We ran PET-OMAD-S+D3(BJ) (machine-learned potential) on Sn3Ge3N8 (P-6) and found that its volume is 13.7 Å³/atom. When SnPbGe2 (R3m) (-0.5% uniaxial strain along [0001]) is calculated with RPBE, the density of states within about 0.2 eV of the Fermi level is 0.139 states/eV per atom, the energy relative to the unstrained cell is 0.149 meV/atom and the uniaxial stress, positive in tension is -0.323 GPa.